{"compound": "antimony telluride", "space_group": "R-3c", "system": "+2% strain applied along the [1-100] axis", "method": "DFT-r2SCAN", "remark": "doubtful: the cells may differ in a second way, such as a distortion that only some of them made, so their differences needn't come from the stated change", "shortest distance from Sb to its first shell of neighbours [Å]": 2.908}
{"compound": "CuAgSbO₃", "space_group": "Pc", "method": "DFT-HSE06", "shortest distance from Sb to its first shell of neighbours [Å]": 1.915, "longest distance from Sb to its first shell of neighbours [Å]": 2.100}